DFT results

With HSE06 on r2SCAN geometries, we obtain for an O atom (bonded to 3 In at 2.04 to 2.13 Å) in low-density amorphous structure of InGaZnO<sub>4</sub> at 4.75 grams per cubic centimetre (sample 1, generated by quenching, no defect introduced) (remark: such values missed their lab check; a learned potential made the glass) a ¹⁷O C_Q of 5.87 MHz.